Q: What does RPBE give for Ru at the coherent interface of Ir(111) with Ru(0001) (one solute atom per 0.77 nm², matched at 1:1 surface cells, rotated by 0°, Ru strained by 0.5% and 0.5%) (remark: not checked against measurements; an idealized interface, with no sites tried inside the Ru)?
A: The segregation energy at the preferred site with respect to the substitutional position in bulk Ir (negative = exothermic) is 0.05 eV.

Task: estimate the PBEsol result for the band of the Si-Ge stretch of GeH3 bonded to Si (mixed with the motion of the slab's own bonds; one mode per cell) at the reacting site after the step Ge2H6(g) → GeH3* + GeH3* (at the two atoms of one dimer (bare Si and bare Ge)) on (001) face of silicon (2×1 structure, rest of the surface covered with H) (cell covering 2.4 square nanometres) (remark: the product may have lower forms; less sure, as it couples to atoms that were held).
Answer: harmonic wavenumber 403 1/cm

Q: What does HSE06 give for a vacancy–calcium defect pair (VGa–CaGa) in wurtzite gallium nitride (total magnetic moment 2 μB for q = +2 and 1 μB for q = +1) (remark: the same atoms are lower as another defect; such energies were too low in their lab check)?
A: The vertical emission energy for radiative electron capture at charge state +2 is 2.19 eV and the Franck-Condon photoionization energy for hole release from charge +2 is 1.03 eV.

Task: estimate the r2SCAN result for N on O's site next to Na on Zn's site in wurtzite ZnO in P63mc (charge +4, C1 symmetry, local vibrational mode: the 4th highest of 5 found about its light atoms, mostly of atoms other than the defect's N, in a phonon gap) (remark: its lab check passed, but had no case like this; further local modes may be missing).
Answer: harmonic wavenumber 356 1/cm and harmonic frequency ω with nitrogen-15 substituted for the defect's nitrogen-14 atom 355 1/cm

Task: estimate the ωB97M-V/C-PCM//B3LYP-D4 result for the aqueous oxidation of the Si-H bond of Si(SiH3)2(OH)-H (a cluster model of silicon) by peracetic acid with HF (3 further explicit waters, etchant at 1 mol/L, its parts already together, multistep oxidation) (remark: this method missed its lab check).
Answer: free energy of the pre-reaction complex with respect to the isolated reactants at 25 °C 21.3 kJ mol⁻¹, Gibbs energy change from the separated reactants to the first intermediate (adduct) at 25 °C 65.4 kJ mol⁻¹, ΔG(TS2, 4 H transfers) vs. separated reactants at 25 °C 70.8 kJ mol⁻¹, ΔG(IM2) relative to isolated reactants (adduct, T = 25 °C) 36.0 kJ mol⁻¹, Gibbs energy of the third transition state relative to the separated reactants (H-O forms, Si-H breaks, O-O breaks and 3 H transfers, 25 °C) 107.2 kJ/mol and Gibbs free energy of the product complex relative to the separated reactants at 25 °C -437.3 kJ mol⁻¹

Q: What does r2SCAN+rVV10 give for a restructured α-cristobalite-phase SiO$_2$(101) with NH$_2$ present, after adsorbing 3.7 HF per square nanometre (simulation cell with a 1.63 nm² cross-section parallel to the surface) (remark: the surface is metastable, as it has a lower form)?
A: The ⟨q$_{Bader}$⟩ before modification, surface Si sites taking up 1 added F is 3.33 e, the mean atoms-in-molecules (AIM) Bader charge after the modification for surface Si having 1 added F in its coordination shell is 3.37 e, the average backbond length to O before the modification for surface Si bound to 1 of the added F (intact backbonds only) is 1.623 Å and the post-modification average Si–O back-bond distance (unbroken bonds) at surface Si sites with 1 added F is 1.607 Å.

Task: estimate the one-shot HSE06 on r2SCAN+rVV10 orbitals and geometries result for a free-standing (001) film of 6 cation layers cut from polar orthorhombic (Pca21) HfO2 (polar axis c, 1×2 cell, with 2 × (OH⁻ added on the positive face and H⁺ added on the negative face), doped with 2 Lu for Hf and 1 O vacancy per 52 Å² cell, dopants in the outermost cation layer at the polarization's negative face) (remark: not checked against measurements; sensitive to the arrangement of H; the k-mesh can miss a band edge; 4f levels left out).
Answer: ionisation energy I of the surface with negative bound charge 7.34 eV, χ (P⁺ surface) 1.99 eV, electron affinity of the negative polar surface 1.85 eV and calculated band-gap energy (counting any surface states) 5.49 eV

Task: estimate the harmonic transition-state theory on RPBE//rev-vdW-DF2 result for the reaction Al(N(CH3)2)* → Al* + N(CH3)2* on Al/Rh-terminated RhAl(110) precovered with 15.8 Al per nm² (1.01 nm² of surface per periodic cell) (remark: the surface itself rearranges).
Answer: base-10 logarithm of the forward reaction rate constant in s⁻¹ at 200 °C 9.4, base-10 logarithm of the forward reaction rate constant in s⁻¹ at 300 °C 10.1, base-10 logarithm of the forward reaction rate constant in s⁻¹ at 400 °C 10.6 and log10 of the backward rate constant in site⁻¹ s⁻¹ at 300 °C and unit coverages 13.1

Task: estimate the ωB97M-V with measured sublimation enthalpies result for the reaction MoCl5(g) + 5/8 Si2H6(g) → Mo(s) + 5/4 SiCl4(g) + 15/8 H2(g) (remark: this method missed its lab check).
Answer: enthalpy change of the reaction at 298 K -5.26 eV

Q: What does r2SCAN ΔSCF on r2SCAN+rVV10 geometries give for a surface Co atom (bonded to 9 Co, and to Hf of the adsorbate; 0.1 Å below the adsorbate-free surface's top heavy atom; one of 2 alike) beside intact adsorbed HfF4 on bare Co(0001) slab (adsorbate coverage of 1.19 per nm²) (remark: its lab check passed, but had no case like this; about the mean of a spin-split line)?
A: The cobalt 2p3/2 core-electron binding energy shift (ΔCEBE) from the same level in the substrate is -0.13 eV, the Co 2p3/2 CLS in the initial-state approximation, relative to the substrate peak is -0.17 eV and the final-state term of ΔE$_B$(Co 2p3/2) relative to the substrate peak is 0.04 eV.

Task: estimate the r2SCAN+rVV10 result for a freestanding Al$_2$O$_3$ thin film with (010) surfaces and 9 cation layers derived from the bulk θ structure (C2/m) (clean slab, indexed to a 11.8 × 2.9 × 5.6 Å bulk cell) (remark: not checked against measurements; the k-mesh can miss a band edge).
Answer: E$_{vac}$ − E$_{VBM}$ averaged over both surfaces 7.29 eV, depth of the conduction band minimum below the vacuum level, averaged over both faces 3.59 eV and calculated band-gap energy (counting any surface states) 3.70 eV

Task: estimate the HSE06 (partly with r2SCAN force constants) + T-matrix result for interstitial Ni in zinc-blende GaAs in F-43m (neutral) (remark: not checked against measurements).
Answer: lowest resonance frequency of phonon scattering from scattering phase shifts, sharp and broad resonances alike 1.8 THz